Task: estimate the r2SCAN+rVV10 result for a single Fe adatom on W(110) (unreacted with the surface) (remark: this method missed its lab check).
Answer: binding energy against the free atom (positive if bound) 4.51 eV

Task: estimate the ωB97M-V//r2SCAN+rVV10 result for Hf(OMe)4 adsorbed on Si(100)-(2×1), with one Cl on each dimer atom (coverage 0.85 per nm², intact) (remark: not checked against measurements; counts from the monomer, though the vapour can be largely dimers; at best metastable, as a reacted form is lower in r2SCAN+rVV10).
Answer: adsorption energy (negative if bound) -0.50 eV

Task: estimate the r2SCAN+rVV10 result for the reaction Al-O + H2O → Al-OH + H-O of one molecule with one Al-O bond in Al2SiO5 glass (at one 1.87 Å bond picked as typical, with the attacked Al bonded to 5 O, and the leaving O to 4 Al at angles of 84°, 123° and 138° to the bond, at the transition state) (remark: a learned potential made the glass; the highest of 2 saddles).
Answer: imaginary wavenumber with the rest of the glass held still 356 cm-1, distance from the attacked Al to the leaving O 3.00 Å, distance from the attacked Al to the molecule's O 1.85 Å, distance from the molecule's O to the transferred H 1.56 Å and distance from the leaving O to the transferred H 0.99 Å

Task: estimate the HSE06 on r2SCAN geometries result for an O atom (bonded to 4 In; 3.14 Å from the defect) at an O vacancy (charge 0; the missing O was bonded to 4 In; nearest metals In at 2.0 Å, In at 2.0 Å, In at 2.4 Å, In at 2.7 Å and In at 4.0 Å) in In2O3 in the amorphous phase (remark: such values missed their lab check; a learned potential made the glass; it may ionize in a larger cell).
Answer: quadrupole coupling C_Q of ¹⁷O 0.94 MHz

Q: What does HSE06 on r2SCAN geometries give for a Ga atom (bonded to 4 O; 3.27 Å from the defect) at interstitial H (charge -1; as H on metal; nearest metals Ga at 1.6 Å, Zn at 1.8 Å, Ga at 2.9 Å, Ga at 3.2 Å and Zn at 3.2 Å) in amorphous Ga-Zn-O with Ga:Zn = 2:1 (remark: such values missed their lab check; a learned potential made the glass; usually not the lowest form at this charge; includes a lasting rearrangement of the glass)?
A: The quadrupole coupling C_Q of ⁷¹Ga is 18.7 MHz.

Q: What does harmonic transition-state theory on RPBE//rev-vdW-DF2 give for *CH3CHO + *O → *CH2CHO + *OH on Ru(0001)?
A: The log10 of the forward rate constant in s⁻¹ (200 °C, per site at unit coverages) is 2.6, the log10 of the forward rate constant in s⁻¹ (300 °C, per site at unit coverages) is 4.5, the log10 of the forward rate constant in s⁻¹ (400 °C, per site at unit coverages) is 5.8 and the log10 of the backward rate constant in s⁻¹ (300 °C, per site at unit coverages) is 7.4.

Task: estimate the LAK on r2SCAN geometries result for a Ga atom (bonded to 4 O; 2.96 Å from the defect) at interstitial H (charge -1; as H on metal; nearest metals Zn at 1.6 Å, Zn at 1.8 Å, Ga at 2.8 Å, Ga at 3.0 Å and In at 3.1 Å) in InGaZnO4 quenched into the amorphous state at 3 K ps⁻¹ (remark: such values missed their lab check; a learned potential made the glass; usually not the lowest form at this charge).
Answer: quadrupole coupling C_Q of ⁷¹Ga 13.5 MHz

Q: What does ωB97M-V/C-PCM//B3LYP-D4 with no outer waters and a literature proton hydration energy give for the aqueous-phase conversion of [Sn(OH)5(H2O)]⁻ to [Sn(OH)6]²⁻ with release of H⁺ (remark: the same calculation in ωB97M-V/SMD missed its lab check)?
A: The pKa at 25 °C is 13.9.

Task: estimate the r2SCAN-D4//ωB97X-D3(BJ) result for the gas-phase dissociative electron attachment e⁻ + HNsBu2 → CH3CH2CH(CH3)NHC(CH3)CH2CH3⁻ + H (parent molecule: di-sec-butylamine) (remark: not checked against measurements).
Answer: thermochemical threshold energy at 0 K 3.67 eV

Task: estimate the RPBE//rev-vdW-DF2 result for IrCl(CO)3* + Si(CH3)3* → Ir(CO)3* + SiCl(CH3)3* on Ir(111) (remark: this method puts whole depositions too far uphill).
Answer: reaction energy (each species adsorbed separately) -0.13 eV

Task: estimate the HSE06-D3//r2SCAN+rVV10 result for HCOOH adsorbed on amorphous SiO2 with 4.1 OH per nm² (coverage 0.69 per nm², intact) (remark: the same calculation in r2SCAN+rVV10 missed its lab check; one small patch, and a learned potential made the glass; the surface is metastable, as it has a lower form).
Answer: adsorption energy (negative if bound) -0.90 eV

Task: estimate the DD-PBE0 result for interstitial hydrogen in amorphous indium gallium zinc oxide (In:Ga:Zn = 1:3:2) (remark: a learned potential made the glass; not checked against measurements; leaves out levels buried in the valence band; some of its traps are shallow in r2SCAN, and may ionise in a larger cell).
Answer: standard deviation over sites of the filled Kohn-Sham defect level (charge -1, as a hydroxyl beside two trapped electrons) 0.51 eV

Task: estimate the r2SCAN+rVV10 result for pseudomorphic Ni on fcc Co(100) (2 monolayers).
Answer: work function 5.04 eV, shortest distance from the first layer to substrate Co 2.48 Å, Bader charge per atom of the first layer -0.06 e, magnitude of the top layer's Hirshfeld spin moment per atom 0.76 μB and top layer's d-band centre relative to the Fermi level -1.61 eV

Task: estimate the DFT (PBEsol) result for Al2 cluster adsorbed on clean alpha-Al2O3(0001) (lowest form found, unreacted with the surface) (remark: the same calculation in r2SCAN+rVV10 missed its lab check).
Answer: binding energy per atom against isolated adatoms (positive if bound) 0.06 eV, energy to detach one atom as an isolated adatom 0.12 eV, energy per atom relative to the bulk metal 1.01 eV and binding energy per atom against free atoms (positive if bound) 2.80 eV

Q: What does HSE06 on r2SCAN geometries give for a Zn atom (neighbours O at 1.88, 1.94, 1.97 and 2.01 Å; nearest metal Ga at 2.98 Å; 5.96 Å from the defect) at an O vacancy holding one H (charge 0; as H on metal; the missing O was bonded to 4 Zn; nearest metals Zn at 1.7 Å, Zn at 2.0 Å, Zn at 2.3 Å, Zn at 2.7 Å and Zn at 3.2 Å) in amorphous Ga-Zn-O with Ga:Zn = 1:2 (remark: not checked against measurements; a learned potential made the glass; it may ionize in a larger cell; the isotropic part lacks core polarization; this form is never the stable one in HSE06)?
A: The isotropic ⁶⁷Zn hyperfine coupling is 14.0 MHz, the principal ⁶⁷Zn hyperfine value (smallest in size) is 13.0 MHz, the principal ⁶⁷Zn hyperfine value (middle in size) is 13.3 MHz and the principal ⁶⁷Zn hyperfine value (largest in size) is 15.8 MHz.

Q: What does PBE0-D3(BJ) give for the gas-phase reaction MoCpMe(CO)3 → MoCpMe(CO)2 + CO (remark: this method missed its lab check)?
A: The bond dissociation enthalpy at 298 K is 173.0 kJ/mol and the reaction entropy at 298 K and 1 bar is 161 J/(mol K).

Q: What does RPBE give for Cl substituting for Co at the coincidence interface of B20 CoSi(001) with N-terminated TiN(111) (one solute atom per 1.15 nm², matched at 6:15 surface cells, rotated by 0°, TiN strained by 1.5% and -2.4%) (remark: not checked against measurements; an idealized interface, with no sites tried inside the TiN; the host has moments that may be an artifact; the interface was relaxed in a higher electronic state; the solute relaxes over 1 Å off that site)?
A: The segregation energy from a substitutional site in bulk CoSi (negative if bound) (most stable site) is -4.10 eV.

Task: estimate the RPBE ΔSCF on r2SCAN+rVV10 geometries result for an N atom (bonded to 2 C and Si, and to Mo of the surface; one of 2 alike) of intact adsorbed SiMe2(NMe2)2 on Mo(110), with half a layer of O in threefold hollows (2×1) (coverage 0.89 per nm²) (remark: its lab check passed, but had no case like this).
Answer: core-level N 1s binding energy (from the Fermi level, calibrated to one measured line) 398.66 eV

Task: estimate the rev-vdW-DF2 result for the band of the bend of GeH bonded to three Ge (10 modes per cell) at the reacting site before the step Ge-H* + Hf(NEtMe)4 → Ge-Hf(NEtMe)3* + HNEtMe on H-terminated Ge(100)-(2×1) (one H per dimer atom) (1.3 nm² cell) (remark: not checked against measurements).
Answer: infrared intensity (per cell, field normal to the surface) 1.4 km/mol

Task: estimate the HSE06 on r2SCAN geometries result for a Zn atom (bonded to 4 O; 3.69 Å from the defect) at an O vacancy holding one H (charge +1; as H on metal; the missing O was bonded to 2 In, 1 Ga and 1 Zn; nearest metals In at 2.1 Å, In at 2.3 Å, Ga at 2.3 Å, Zn at 3.0 Å and Zn at 3.4 Å) in amorphous In-Ga-Zn-O (In:Ga:Zn = 2:1:3) (remark: such values missed their lab check; a learned potential made the glass; the sign means little, as η is near 1).
Answer: quadrupole coupling C_Q of ⁶⁷Zn 13.1 MHz

Task: estimate the r2SCAN on HSE06 geometries result for a V_B center in cubic BN (charge -1, spin 1, about Cs symmetry, nucleus: N with 3 B at 1.49 to 1.51 Å, 2.76 Å from the atom with the most spin).
Answer: quadrupole coupling eQVzz/h of ¹⁴N -0.92 MHz and net spin on the atom (in its Voronoi cell) 0.312 electrons

Q: What does optB88-vdW//rev-vdW-DF2 give for the surface reaction CCCC_ads → CCC_ads + C_ads at the Al-terminated (110) surface of Al3Ta (remark: the same calculation in rev-vdW-DF2 missed its lab check)?
A: The activation barrier from the adsorbed reactant is 1.51 eV.

Q: What does DFT (PBEsol) give for V_Ru-V_Si divacancy in Ru2Si (ruthenium silicide) [Pnma] (remark: the same calculation in r2SCAN missed its lab check on diffusion in compounds; its lowest form is 2 × Ru vacancy plus Ru on Si's site; a lower path may exist)?
A: The migration barrier (along a) is 2.09 eV, the activation energy of diffusion, formation plus migration (along a, stoichiometric crystal at 300 °C) is 5.82 eV, the migration barrier counted from the lowest metastable state on its path (along a) is 1.63 eV, the saddle-point energy relative to the unreconstructed defect (along a) is 1.48 eV, the migration barrier (along b) is 2.01 eV and the activation energy of diffusion, formation plus migration (along b, stoichiometric crystal at 300 °C) is 5.73 eV.

Q: What does HSE06-D3//r2SCAN+rVV10 give for C2H6 adsorbed on β-Si3N4(0001) with 6.0 NH2 and 6.0 NH per nm² (coverage 0.67 per nm², intact) (remark: not checked against measurements)?
A: The adsorption energy (negative if bound) is -0.24 eV.

Q: What does r2SCAN+rVV10 give for single Mn atom on S-deficient freestanding monolayer 1T-ZrS2, one S atom removed from the top surface (remark: this method missed its lab check)?
A: The energy relative to the free atom (at the transition state for passing through) is -0.80 eV, the energy relative to bulk Mn (at the transition state for passing through) is 2.65 eV and the energy relative to an adatom on the pristine sheet (at the transition state for passing through) is 2.00 eV.

Q: What does rev-vdW-DF2 give for the reaction HMe-amd* → Me-amd* + H* on Al/Co-terminated CoAl(110) (HMe-amd: N,N'-dimethylacetamidine, Me-amd: N,N'-dimethylacetamidinate)?
A: The N-H distance in the transition state (breaking bond) is 1.40 Å, the magnitude of the transition state's imaginary frequency (rigid slab) is 988 cm-1, the net Bader charge on the adsorbate in the transition state is -0.42 e and the zero-point correction to the forward barrier is -0.18 eV.

Task: estimate the r2SCAN+rVV10 result for a surface N atom (bonded to 3 H and Al; donating an H bond to N, donating an H bond to S; 0.1 Å above the adsorbate-free surface's top heavy atom) beside reacted H2S (split into SH (with no bond to the surface) and H (on N)) on NH2/H-terminated AlN(10-10) (one NH2 on each top-layer Al, one H on each top-layer N) (coverage 1.08 per nm²) (remark: other products may be lower).
Answer: shortest bond length N-H 1.02 Å, longest bond length N-H 1.06 Å, bond length N-Al 1.92 Å, hydrogen-bond length from H to its acceptor (donated to N) 1.93 Å and hydrogen-bond length from H to its acceptor (donated to S) 2.14 Å

Task: estimate the G₀W₀@r2SCAN + r2SCAN relaxation energies result for a C_Al center in alpha-AlF3 (remark: the host's gap may be too narrow; not converged with the cell's size; not checked against measurements).
Answer: transition level above valence band (+1/0) 8.30 eV and transition level above valence band (0/-1) 7.91 eV

Task: estimate the RPBE + a Boltzmann size-effect model result for VRh3 [Pm-3m] (averaged over orientations, single crystal with fully diffuse surfaces) (remark: not checked against measurements; its bulk resistivity comes from a calculation that missed its lab check).
Answer: square-wire resistivity at 295 K (5 nm wide) 30.5 μΩ cm, square-wire resistivity at 295 K (10 nm wide) 21.2 μΩ cm, square-wire resistivity at 295 K (20 nm wide) 16.5 μΩ cm and square-wire resistivity at 295 K (50 nm wide) 13.7 μΩ cm

Task: estimate the r2SCAN+rVV10 result for atomic O adsorbed on bare anatase TiO2(101) (coverage 0.86 per nm²) (remark: not checked against measurements).
Answer: adsorption energy (negative if bound) -2.15 eV and adsorption energy (against half a free O2 molecule) 0.68 eV

Q: What does PBEsol + Boltzmann transport give for ideal flat Pd-terminated Pd2Si(10-10) surface in the Fe2P-type phase, free of adsorbates (cut with its top layer 0.34 Å above the next (Si) layer, primitive surface cell) (remark: the same calculation in r2SCAN missed its lab check on pure metals)?
A: The diffuseness 1 - p of electron scattering (share of drift momentum lost, 0 if specular) is 0.352, the added resistivity times thickness per surface of a thick film (averaged over current directions) is 10.94 μΩ cm nm, the added resistivity times thickness per surface of a thick film (current along [0001]) is 5.97 μΩ cm nm, the added resistivity times thickness per surface of a thick film (current along [1-210]) is 15.87 μΩ cm nm, the diffuseness 1 - p of electron scattering (share of drift momentum lost, 0 if specular) (before relaxation) is 0.335 and the added resistivity times thickness per surface of a thick film (if it were fully diffuse) is 31.06 μΩ cm nm.

Task: estimate the B2GP-PLYP-D3(BJ)//ωB97X-D3(BJ) result for the gas-phase dissociation GaCl3(thf) → GaCl2(thf) + Cl (thf: tetrahydrofuran) (remark: not checked against measurements).
Answer: bond dissociation energy at 0 K 4.51 eV